amorphous InGaZnO4, Ga atom (bonded to 4 O; 3.43 Å from the defect) at an O vacancy (charge +2; the missing O was bonded to 3 In and 1 Ga; nearest metals Ga at 2.1 Å, In at 2.3 Å, In at 2.4 Å, In at 2.5 Å and Zn at 3.1 Å)
functional: HSE06 on r²SCAN geometries
remark: such values missed their lab check; a learned potential made the glass; includes a lasting rearrangement of the glass
quadrupole coupling C_Q of ⁷¹Ga: 25.2 MHz

amorphous 1:2:1 indium-gallium-zinc oxide, Ga atom (with a share of the trapped electrons; neighbours O at 1.84, 1.92 and 1.94 Å; nearest metal Ga at 2.47 Å; 1.61 Å from the defect) at an O vacancy (charge 0; the missing O was bonded to 3 Ga; nearest metals Ga at 1.6 Å, Ga at 1.6 Å, Ga at 2.4 Å, Ga at 3.2 Å and Zn at 3.4 Å)
functional: LAK on r²SCAN geometries
remark: such values missed their lab check; a learned potential made the glass; the sign means little, as η is near 1
quadrupole coupling C_Q of ⁷¹Ga: -20.0 MHz
field-gradient asymmetry η: 0.84

amorphous ternary oxide containing indium and gallium in a mole ratio of 1 to 5, Ga atom (with a share of the trapped electrons; neighbours O at 1.84, 1.90 and 1.94 Å; nearest metal Ga at 2.55 Å; 4.61 Å from the defect) at an O vacancy holding one H (charge -1; as H on metal; the missing O was bonded to 3 Ga; nearest metals Ga at 2.1 Å, Ga at 2.2 Å, Ga at 2.3 Å, Ga at 3.1 Å and Ga at 3.7 Å)
functional: DFT-r2SCAN
remark: such values missed their lab check; a learned potential made the glass; metals trap two of the electrons, and in HSE06 such forms are almost never as stable as charge +1; includes a lasting rearrangement of the glass; the sign means little, as η is near 1
quadrupole coupling C_Q of ⁷¹Ga: -17.0 MHz
field-gradient asymmetry η: 0.99

amorphous Ga₂O₃, Ga atom (bonded to 5 O; to 4 O without the defect; 2.35 Å from the defect) at interstitial H (charge +1; as a hydroxyl; nearest metals Ga at 2.3 Å, Ga at 2.4 Å, Ga at 2.5 Å, Ga at 2.7 Å and Ga at 3.1 Å)
functional: HSE06 on r²SCAN geometries
remark: such values missed their lab check; a learned potential made the glass
quadrupole coupling C_Q of ⁷¹Ga: -8.0 MHz